Calculated properties

crystal; symmetry; system; method; ionisation energy [eV]; experiment
GdZnAsO(102) surface; P4/nmm; outermost layer ZnO, subsurface As, from the bulk band edges; r²SCAN; 4.16; -
HgZnTe2(001) surface; P-4m2; outermost layer a half layer of Hg, subsurface Te, from the bulk band edges; r2SCAN+rVV10; 4.90; -
VO3(100) surface; C2/m; outermost layer VO2, subsurface O, from the bulk band edges; r2SCAN+rVV10; 7.19; -
β-SnS; Cmcm; (010) surface, ending in Sn over S, from the bulk band edges; r2SCAN+rVV10; 4.20; SnS (Pnma): ionisation energy 4.71 eV (single crystal, 300 K, XPS)
rankinite (Ca3Si2O7); -; (001)-oriented surface, outermost layer O, subsurface Ca and SiO2, from the bulk band edges; HSE06; 6.92; -
CuCo4GaS8(100) surface; F-43m; outermost layer a half layer of Cu, subsurface 2 S, from the bulk band edges; HSE06; 5.89; -
MnAlSi; I4mm; (101) surface, ending in half a plane of Si over Al, from the bulk band edges; r²SCAN; 4.21; -
AgMg2InS4(001) surface; I-42m; outermost layer a half layer of Mg, subsurface 2 S, from the bulk band edges; HSE06; 6.17; -
BaLaAuTe3(001) surface; Cmcm; outermost layer a half layer of BaAuTe, subsurface Te, from the bulk band edges; r2SCAN+rVV10; 4.73; -
MnSc2SnO6(01-12) surface; R3; outermost layer 2 O, subsurface Mn, from the bulk band edges; HSE06; 5.81; -
MoMn2P12(20-1) surface; C2/c; outermost layer P, subsurface P, P and P, from the bulk band edges; r²SCAN; 5.49; -
C2H4LiO5P(001) surface; P21/c; outermost layer H, subsurface H (out of HO), O (out of HO), H, C, a half layer of O, P, a half layer of O, C, H (out of HO), O (out of HO), LiO and H, from the bulk band edges; HSE06; 7.92; -
X1-La2SiO5(10-2) surface; -; outermost layer O, subsurface O and O, from the bulk band edges; HSE06; 7.39; -
Zn2SiO4-II(110) surface; -; outermost layer O, subsurface O and Zn, from the bulk band edges; r²SCAN; 8.70; -
Mg3NF3(210) surface; Pm-3m; outermost layer MgF2, subsurface Mg2NF, from the bulk band edges; HSE06; 6.59; -
stannite Ag2CdGeSe4(103) surface; I-42m; outermost layer Se, subsurface Ge, from the bulk band edges; HSE06; 5.83; -
NaCdVO4(110) surface; Cmcm; outermost layer O, subsurface V, Na and 2 O, from the bulk band edges; r²SCAN; 7.17; -
MgBeSi2P4(110) surface; I-4; outermost layer MgSiP2, subsurface P, from the bulk band edges; HSE06; 5.59; -
Bi4FeS7(010) surface; C2/m; outermost layer Bi4FeS7, subsurface Bi4FeS7, from the bulk band edges; r²SCAN; 4.78; -
KAu(SO4)2(010) surface; C2/c; outermost layer 2 O, subsurface 2 O and 2 O, from the bulk band edges; HSE06; 8.87; -
MgNiO2(210) surface; P4/mmm; outermost layer NiO, subsurface MgO, from the bulk band edges; HSE06; 6.14; -
NbVO4(100) surface; I41md; outermost layer O, subsurface NbVO2, from the bulk band edges; HSE06; 7.01; -
reidite (ZrSiO4); I41/a; (101)-oriented surface, outermost layer O, subsurface Si, O, O and ZrO, from the bulk band edges; r²SCAN; 8.35; -
ScRhTe; F-43m; (100) surface, ending in half a plane of Rh over ScTe, from the bulk band edges; HSE06; 3.77; -